LiCuO₂ (space group Pnma)
functional: PBE0
calculated least direct gap: 3.71 eV
density: 3.42 g/cm³

HfSn4O10 (space group Cmmm)
functional: r2SCAN
volume: 12.2 Å³/atom